Calculated properties

When the (112̄0) face of Sr₂SbBr [R3̄m] (thickness t = 7.1 Å) is calculated with DFT-PBEsol, the surface energy per unit area is 0.6 J/m2.